First-principles data

crystal; symmetry; method; remark; CBM effective mass [m_0]
Tl3NaFr2Cl6; Amm2; GGA-PBEsol; -; 0.52
ZnSiGeO5; C2/c; GGA-PBEsol; -; 0.34
Na2RbBN2; I4/mmm; GGA-PBEsol; -; 0.39
BeZnPbTe3; Cc; r²SCAN; -; 0.37
GaBa2SbO6; Fm-3m; HISS+SOC; -; 0.24
InSrNaF6; P312; GGA-PBEsol; -; 0.62
Y2Se3; R-3c; SOGGA; -; 0.79
Ba2Li2PAs; P-6m2; r2SCAN+D3(BJ); doubtful; 0.41
Mo2WSTe4Se; Cm; BEEF-vdW; doubtful; 0.75
NbCs3O2S2; Imm2; GGA-PBEsol; -; 0.61
MgAs2O4; C2/m; GGA-PBEsol; doubtful; 0.62
BiNbO5; P4/n; r2SCAN+rVV10; -; 0.49
BiSb3Se4Te2; Pm; r2SCAN+rVV10; -; 0.13
Zn2Mg3Se2Te3; R3m; r²SCAN; -; 0.20
Li2Ca2SbBi; P-6m2; r2SCAN+D4; -; 0.41
BaCl4; P-1; HLE16; doubtful; 3.84
Bi2Sr3O8; R-3m; MS-B86bl; -; 0.32
GaAgSiSe4; I-4; GGA-PBEsol; -; 0.17
Na6H4IBr; C2/m; HSE; doubtful; 0.52
AlSc3GaN5; P1; r²SCAN; doubtful; 1.42
ordered Sc0.5In0.5N; Pmmm; LAK; doubtful; 0.93
MgCd4S2Se3; R3m; BLYP; -; 0.09
PdBaH2; R-3m; r²SCAN; -; 0.32
Sn2TlRbCl6; R3; mTASK; -; 0.77